{"formula": "zinc-blende gallium(III) arsenide", "case": "Os on the Ga site (Os_Ga), overall spin moment 1 μB when the defect charge is 0, 2 μB when it is -1", "xc": "HSE", "remark": "the spin is unsure; such values missed their lab check", "lattice relaxation energy in charge state 0, starting from the relaxed structure of charge state -1 [eV]": 0.16, "Huang-Rhys parameter for charge state 0, from the relaxed geometry of charge state -1": 12, "ħΩ (charge 0, 0/-1 configuration coordinate) [meV]": 13, "lattice relaxation energy in charge state -1, starting from the relaxed structure of charge state 0 [eV]": 0.15, "Huang-Rhys parameter for charge state -1, from the relaxed geometry of charge state 0": 11, "ħΩ (charge -1, 0/-1 configuration coordinate) [meV]": 13}
{"formula": "ZrSiO4", "sg": "I41/amd", "case": "P on Si's site, net spin 1 μB at charge -2 and 0 μB at charge -3, in a metastable form at charge -3", "xc": "HSE", "remark": "one charge is never the lowest (negative U); such values missed their lab check", "lattice relaxation energy in charge state -2, starting from the relaxed structure of charge state -3 [eV]": 1.24, "Huang-Rhys parameter for charge state -2, from the relaxed geometry of charge state -3": 28, "ħΩ (charge -2, -2/-3 configuration coordinate) [meV]": 39, "lattice relaxation energy in charge state -3, starting from the relaxed structure of charge state -2 [eV]": 1.12, "Huang-Rhys parameter for charge state -3, from the relaxed geometry of charge state -2": 26, "ħΩ (charge -3, -2/-3 configuration coordinate) [meV]": 36}
{"formula": "alpha-gallium(III) nitride", "case": "Si–Ca defect pair (Si_Ga–Ca_Ga), overall spin moment 1 μB when the defect charge is +1, 0 μB when it is 0", "xc": "HSE", "remark": "from an extrapolated curve; such values missed their lab check", "lattice relaxation energy in charge state +1, starting from the relaxed structure of charge state 0 [eV]": 0.50, "Huang-Rhys parameter for charge state +1, from the relaxed geometry of charge state 0": 13}
{"formula": "monoclinic gallia", "case": "vacancy–Mg defect pair (V_Ga–Mg_Ga), on Ga bonded to 4 O at 1.84 Å on average and Ga bonded to 6 O at 2.00 Å on average, magnetization 2 μB per cell at charge -2 and 1 μB per cell at charge -3, not the lowest-energy form at charge -2", "xc": "r²SCAN", "remark": "the pair isn't bound at some charges; an unsure charge correction; its two charges lie on unlike sites; such values missed their lab check", "lattice relaxation energy in charge state -2, starting from the relaxed structure of charge state -3 [eV]": 0.61, "Huang-Rhys parameter for charge state -2, from the relaxed geometry of charge state -3": 15, "ħΩ (charge -2, -2/-3 configuration coordinate) [meV]": 29, "lattice relaxation energy in charge state -3, starting from the relaxed structure of charge state -2 [eV]": 1.03, "Huang-Rhys parameter for charge state -3, from the relaxed geometry of charge state -2": 25, "ħΩ (charge -3, -2/-3 configuration coordinate) [meV]": 35}
{"formula": "alpha-aluminium oxide", "sg": "R-3c", "case": "Ag at an interstitial site (Ag_i), overall spin moment 1 μB when the defect charge is +2, 0 μB when it is +1", "xc": "DD-r2SCAN", "remark": "the same atoms are lower as another defect; such values missed their lab check", "lattice relaxation energy in charge state +2, starting from the relaxed structure of charge state +1 [eV]": 1.35, "Huang-Rhys parameter for charge state +2, from the relaxed geometry of charge state +1": 18, "ħΩ (charge +2, +2/+1 configuration coordinate) [meV]": 66, "lattice relaxation energy in charge state +1, starting from the relaxed structure of charge state +2 [eV]": 1.47, "Huang-Rhys parameter for charge state +1, from the relaxed geometry of charge state +2": 20, "ħΩ (charge +1, +2/+1 configuration coordinate) [meV]": 67}
{"formula": "CaF2", "sg": "Fm-3m", "case": "vacancy of Ca, net spin 0 μB at charge 0 and 1 μB at charge -1", "xc": "r²SCAN", "remark": "such values missed their lab check", "lattice relaxation energy in charge state -1, starting from the relaxed structure of charge state 0 [eV]": 4.06}
{"formula": "hexagonal lanthanum(III) oxide", "case": "Sn on the La site (Sn_La), overall spin moment 0 μB when the defect charge is -1, 1 μB when it is -2, metastable arrangement when it is -1", "xc": "r²SCAN", "remark": "one charge is never the lowest (negative U); one charge would lose its carrier to a band; such values missed their lab check", "lattice relaxation energy in charge state -1, starting from the relaxed structure of charge state -2 [eV]": 1.76, "Huang-Rhys parameter for charge state -1, from the relaxed geometry of charge state -2": 76, "ħΩ (charge -1, -1/-2 configuration coordinate) [meV]": 20, "ħΩ (charge -2, -1/-2 configuration coordinate) [meV]": 13}
{"formula": "alpha-quartz germanium oxide", "sg": "P3121", "case": "F on the O site (F_O), overall spin moment 0 μB when the defect charge is +1, 1 μB when it is 0", "xc": "DD-r2SCAN", "remark": "one charge is never the lowest (negative U); such values missed their lab check", "lattice relaxation energy in charge state +1, starting from the relaxed structure of charge state 0 [eV]": 2.73}
{"formula": "diamond cubic Si", "sg": "Fd-3m", "case": "C on Si's site next to S on Si's site, net spin 1 μB at charge +1 and 0 μB at charge 0", "xc": "HISS", "remark": "such values missed their lab check", "lattice relaxation energy in charge state +1, starting from the relaxed structure of charge state 0 [eV]": 0.16, "Huang-Rhys parameter for charge state +1, from the relaxed geometry of charge state 0": 4.1, "ħΩ (charge +1, +1/0 configuration coordinate) [meV]": 38, "lattice relaxation energy in charge state 0, starting from the relaxed structure of charge state +1 [eV]": 0.16, "Huang-Rhys parameter for charge state 0, from the relaxed geometry of charge state +1": 3.9, "ħΩ (charge 0, +1/0 configuration coordinate) [meV]": 41}
{"formula": "monoclinic hafnium dioxide", "case": "Lu–Lu defect pair (Lu_Hf–Lu_Hf), overall spin moment 1 μB when the defect charge is -1, 0 μB when it is -2, metastable arrangement when it is -2", "xc": "HISS", "remark": "one charge is never the lowest (negative U); the pair isn't bound at some charges; such values missed their lab check", "lattice relaxation energy in charge state -1, starting from the relaxed structure of charge state -2 [eV]": 1.32, "Huang-Rhys parameter for charge state -1, from the relaxed geometry of charge state -2": 43, "ħΩ (charge -1, -1/-2 configuration coordinate) [meV]": 26, "lattice relaxation energy in charge state -2, starting from the relaxed structure of charge state -1 [eV]": 1.42, "Huang-Rhys parameter for charge state -2, from the relaxed geometry of charge state -1": 44, "ħΩ (charge -2, -1/-2 configuration coordinate) [meV]": 28}
{"formula": "C-type yttrium(III) oxide", "case": "H at an interstitial site (H_i), overall spin moment 0 μB when the defect charge is +1, 1 μB when it is 0", "xc": "r²SCAN", "remark": "one charge is never the lowest (negative U); such values missed their lab check", "lattice relaxation energy in charge state +1, starting from the relaxed structure of charge state 0 [eV]": 1.30, "Huang-Rhys parameter for charge state +1, from the relaxed geometry of charge state 0": 35, "ħΩ (charge +1, +1/0 configuration coordinate) [meV]": 32, "ħΩ (charge 0, +1/0 configuration coordinate) [meV]": 32}
{"formula": "bixbyite In2O3", "sg": "Ia-3", "case": "Te on O's site, net spin 0 μB at charge +6 and 1 μB at charge +5, in a metastable form at charge +6", "xc": "DD-r2SCAN", "remark": "it has rearranged away from the named sites; a lower state was found; one charge is never the lowest (negative U); an unsure charge correction; such values missed their lab check", "lattice relaxation energy in charge state +6, starting from the relaxed structure of charge state +5 [eV]": 1.65}
{"formula": "disilicon dinitride oxide", "sg": "Cmc21", "case": "P on the Si site (P_Si), overall spin moment 0 μB when the defect charge is -1, 1 μB when it is -2", "xc": "DD-r2SCAN", "remark": "it has rearranged away from the named sites; one charge is never the lowest (negative U); from an extrapolated curve; such values missed their lab check", "lattice relaxation energy in charge state -2, starting from the relaxed structure of charge state -1 [eV]": 2.32}
{"formula": "cubic scandium(III) oxide", "sg": "Ia-3", "case": "O monovacancy (V_O), overall spin moment 0 μB when the defect charge is 0, 1 μB when it is -1", "xc": "HISS", "remark": "such values missed their lab check", "lattice relaxation energy in charge state 0, starting from the relaxed structure of charge state -1 [eV]": 0.87, "Huang-Rhys parameter for charge state 0, from the relaxed geometry of charge state -1": 16, "ħΩ (charge 0, 0/-1 configuration coordinate) [meV]": 47, "lattice relaxation energy in charge state -1, starting from the relaxed structure of charge state 0 [eV]": 0.74, "Huang-Rhys parameter for charge state -1, from the relaxed geometry of charge state 0": 14, "ħΩ (charge -1, 0/-1 configuration coordinate) [meV]": 43}
{"formula": "rhombohedral lanthanum aluminum oxide", "sg": "R-3c", "case": "N on the O site (N_O), overall spin moment 1 μB when the defect charge is 0, 0 μB when it is -1", "xc": "DD-r2SCAN", "remark": "such values missed their lab check", "lattice relaxation energy in charge state 0, starting from the relaxed structure of charge state -1 [eV]": 1.06, "Huang-Rhys parameter for charge state 0, from the relaxed geometry of charge state -1": 28, "ħΩ (charge 0, 0/-1 configuration coordinate) [meV]": 31, "lattice relaxation energy in charge state -1, starting from the relaxed structure of charge state 0 [eV]": 1.12, "Huang-Rhys parameter for charge state -1, from the relaxed geometry of charge state 0": 29, "ħΩ (charge -1, 0/-1 configuration coordinate) [meV]": 32}
{"formula": "monoclinic ZrO2", "sg": "P21/c", "case": "Au on Zr's site, net spin 1 μB at charge +2 and 0 μB at charge +1, in a metastable form at charge +1", "xc": "DD-r2SCAN", "remark": "from an extrapolated curve; such values missed their lab check", "lattice relaxation energy in charge state +2, starting from the relaxed structure of charge state +1 [eV]": 1.13, "Huang-Rhys parameter for charge state +2, from the relaxed geometry of charge state +1": 28}
{"formula": "diamond-cubic germanium", "sg": "Fd-3m", "case": "S–Bi defect pair (S_Ge–Bi_Ge), overall spin moment 0 μB when the defect charge is +1, 1 μB when it is 0", "xc": "DD-r2SCAN", "remark": "it has rearranged away from the named sites; one charge is never the lowest (negative U); such values missed their lab check", "lattice relaxation energy in charge state +1, starting from the relaxed structure of charge state 0 [eV]": 0.28, "Huang-Rhys parameter for charge state +1, from the relaxed geometry of charge state 0": 19, "ħΩ (charge +1, +1/0 configuration coordinate) [meV]": 14, "ħΩ (charge 0, +1/0 configuration coordinate) [meV]": 9, "0 K emission peak width (FWHM) for capture of a VBM hole by the 0 charge state [eV]": 0.16}
{"formula": "zinc-blende gallium(III) phosphide", "sg": "F-43m", "case": "As on the Ga site (As_Ga), overall spin moment 0 μB when the defect charge is +2, 1 μB when it is +1", "xc": "r²SCAN", "remark": "the same atoms are lower as another defect; such values missed their lab check", "lattice relaxation energy in charge state +2, starting from the relaxed structure of charge state +1 [eV]": 0.21, "Huang-Rhys parameter for charge state +2, from the relaxed geometry of charge state +1": 7.0, "ħΩ (charge +2, +2/+1 configuration coordinate) [meV]": 29, "lattice relaxation energy in charge state +1, starting from the relaxed structure of charge state +2 [eV]": 0.23, "Huang-Rhys parameter for charge state +1, from the relaxed geometry of charge state +2": 7.5, "ħΩ (charge +1, +2/+1 configuration coordinate) [meV]": 29}
{"formula": "wurtzite BeO", "sg": "P63mc", "case": "interstitial H, net spin 0 μB at charge +1 and 1 μB at charge 0, in a metastable form at charge 0", "xc": "DD-r2SCAN", "remark": "one charge is never the lowest (negative U); such values missed their lab check", "lattice relaxation energy in charge state +1, starting from the relaxed structure of charge state 0 [eV]": 3.85, "Huang-Rhys parameter for charge state +1, from the relaxed geometry of charge state 0": 36, "ħΩ (charge +1, +1/0 configuration coordinate) [meV]": 106, "lattice relaxation energy in charge state 0, starting from the relaxed structure of charge state +1 [eV]": 3.16, "Huang-Rhys parameter for charge state 0, from the relaxed geometry of charge state +1": 36, "ħΩ (charge 0, +1/0 configuration coordinate) [meV]": 85}
{"formula": "4H-SiC", "sg": "P63mc", "case": "In on Si's site, on the hexagonal site of Si, net spin 1 μB at charge 0 and 0 μB at charge -1", "xc": "r²SCAN", "remark": "from an extrapolated curve; such values missed their lab check", "lattice relaxation energy in charge state 0, starting from the relaxed structure of charge state -1 [eV]": 0.13, "Huang-Rhys parameter for charge state 0, from the relaxed geometry of charge state -1": 1.5}
{"formula": "c-boron nitride", "case": "C on the N site (C_N), overall spin moment 0 μB when the defect charge is +1, 1 μB when it is 0", "xc": "HSE", "remark": "from an extrapolated curve; such values missed their lab check", "lattice relaxation energy in charge state +1, starting from the relaxed structure of charge state 0 [eV]": 0.63, "Huang-Rhys parameter for charge state +1, from the relaxed geometry of charge state 0": 7.3}
{"formula": "diamond (carbon)", "case": "H–Ge defect pair (H_i–Ge_C), overall spin moment 0 μB when the defect charge is +1, 1 μB when it is 0", "xc": "HISS", "remark": "it has rearranged away from the named sites; the pair isn't bound at some charges; such values missed their lab check", "lattice relaxation energy in charge state +1, starting from the relaxed structure of charge state 0 [eV]": 0.21, "Huang-Rhys parameter for charge state +1, from the relaxed geometry of charge state 0": 3.2, "ħΩ (charge +1, +1/0 configuration coordinate) [meV]": 64, "lattice relaxation energy in charge state 0, starting from the relaxed structure of charge state +1 [eV]": 0.68, "Huang-Rhys parameter for charge state 0, from the relaxed geometry of charge state +1": 6.6, "ħΩ (charge 0, +1/0 configuration coordinate) [meV]": 104}
{"formula": "hafnium orthosilicate", "sg": "I41/amd", "case": "Cu on the Hf site (Cu_Hf), overall spin moment 4 μB when the defect charge is +1, 3 μB when it is 0", "xc": "HSE", "remark": "the same atoms are lower as another defect; the spin is unsure; from an extrapolated curve; such values missed their lab check", "lattice relaxation energy in charge state +1, starting from the relaxed structure of charge state 0 [eV]": 1.17, "Huang-Rhys parameter for charge state +1, from the relaxed geometry of charge state 0": 34}
{"formula": "wurtzite AlN", "sg": "P63mc", "case": "Ca on Al's site next to a vacancy of Al, net spin 2 μB at charge +2 and 1 μB at charge +1", "xc": "HISS", "remark": "the same atoms are lower as another defect; such values missed their lab check", "lattice relaxation energy in charge state +2, starting from the relaxed structure of charge state +1 [eV]": 0.90, "Huang-Rhys parameter for charge state +2, from the relaxed geometry of charge state +1": 14, "ħΩ (charge +2, +2/+1 configuration coordinate) [meV]": 56, "lattice relaxation energy in charge state +1, starting from the relaxed structure of charge state +2 [eV]": 0.89, "Huang-Rhys parameter for charge state +1, from the relaxed geometry of charge state +2": 14, "ħΩ (charge +1, +2/+1 configuration coordinate) [meV]": 57}
{"formula": "HfZrO4", "sg": "Pc", "case": "Rh on Hf's site, net spin 1 μB at charge -2 and 0 μB at charge -3, in a metastable form at charge -2", "xc": "DD-r2SCAN", "remark": "such values missed their lab check", "lattice relaxation energy in charge state -2, starting from the relaxed structure of charge state -3 [eV]": 1.19, "Huang-Rhys parameter for charge state -2, from the relaxed geometry of charge state -3": 35, "ħΩ (charge -2, -2/-3 configuration coordinate) [meV]": 29, "lattice relaxation energy in charge state -3, starting from the relaxed structure of charge state -2 [eV]": 1.21, "Huang-Rhys parameter for charge state -3, from the relaxed geometry of charge state -2": 36, "ħΩ (charge -3, -2/-3 configuration coordinate) [meV]": 28}
{"formula": "beta-trisilicon tetranitride", "case": "H–Ti defect pair (H_i–Ti_Si), overall spin moment 1 μB when the defect charge is 0, 0 μB when it is -1, metastable arrangement when it is -1", "xc": "r²SCAN", "remark": "a lower electronic state was found; such values missed their lab check", "lattice relaxation energy in charge state 0, starting from the relaxed structure of charge state -1 [eV]": 1.24, "Huang-Rhys parameter for charge state 0, from the relaxed geometry of charge state -1": 24, "ħΩ (charge 0, 0/-1 configuration coordinate) [meV]": 47, "lattice relaxation energy in charge state -1, starting from the relaxed structure of charge state 0 [eV]": 0.88, "Huang-Rhys parameter for charge state -1, from the relaxed geometry of charge state 0": 18, "ħΩ (charge -1, 0/-1 configuration coordinate) [meV]": 40}
{"formula": "zinc-blende cadmium(II) telluride", "case": "Pb on the Cd site (Pb_Cd), overall spin moment 0 μB when the defect charge is +2, 1 μB when it is +1", "xc": "HSE", "remark": "such values missed their lab check", "lattice relaxation energy in charge state +2, starting from the relaxed structure of charge state +1 [eV]": 0.24, "Huang-Rhys parameter for charge state +2, from the relaxed geometry of charge state +1": 18, "ħΩ (charge +2, +2/+1 configuration coordinate) [meV]": 12, "lattice relaxation energy in charge state +1, starting from the relaxed structure of charge state +2 [eV]": 0.29, "Huang-Rhys parameter for charge state +1, from the relaxed geometry of charge state +2": 22, "ħΩ (charge +1, +2/+1 configuration coordinate) [meV]": 13}
{"formula": "rutile (titania)", "case": "Ta on the Ti site (Ta_Ti), overall spin moment 0 μB when the defect charge is +1, 1 μB when it is 0", "xc": "HSE", "remark": "depends on the cell's size; such values missed their lab check", "lattice relaxation energy in charge state +1, starting from the relaxed structure of charge state 0 [eV]": 0.89, "Huang-Rhys parameter for charge state +1, from the relaxed geometry of charge state 0": 16, "ħΩ (charge +1, +1/0 configuration coordinate) [meV]": 46, "lattice relaxation energy in charge state 0, starting from the relaxed structure of charge state +1 [eV]": 0.51, "Huang-Rhys parameter for charge state 0, from the relaxed geometry of charge state +1": 9.1, "ħΩ (charge 0, +1/0 configuration coordinate) [meV]": 40}